First-principles data

When ZnLu2BaO5 in Immm, no. 71 is calculated with r2SCANh, the energy of formation is -3.12 eV per atom.

We ran r2SCANh on Be2MgH6 in C2, no. 5 and found that its energy of formation is -0.13 eV per atom.

When double perovskite Ba2CdWO6 in Fm-3m is calculated with r2SCANh, the energy of formation is -2.63 eV per atom.

When Li2WO4 in Fddd is calculated with PBE, the energy of formation is -2.27 eV per atom. In the lab, Li2WO4 (R-3) shows a formation enthalpy of -1603 kJ/mol.

When ZrNa2F6 in P-31m, no. 162 is calculated with r2SCAN0, the energy of formation is -3.72 eV per atom.

We ran r2SCAN on SnBaNa2 in Fm-3m, no. 225 and found that its energy of formation is -0.40 eV per atom.

We ran r2SCAN on MoNaRbO4 in P3, no. 143 and found that its energy of formation is -2.24 eV per atom.

We ran r2SCAN on LiTa2MoH6 in C2/m and found that its energy of formation is -0.09 eV per atom.

When Cs2CdTcCl6 in Fm-3m is calculated with r2SCAN, the energy of formation is -1.54 eV per atom.

We ran r2SCAN+rVV10 on Fe2Cs4S5 in P-1, no. 2 and found that its energy of formation is -1.16 eV per atom.

We ran r2SCAN on Cu3RbO4 in P4/mmm, no. 123 and found that its energy of formation is -0.91 eV per atom.

When SnNiCoLi in F-43m, no. 216 (no spin) is calculated with r2SCAN, the energy of formation is -0.03 eV per atom.